{"compound": "Au(001) on KBr(001) (rock salt structure)", "method": "r2SCAN+rVV10 with HSE06 band edges", "electron barrier [eV]": 2.93}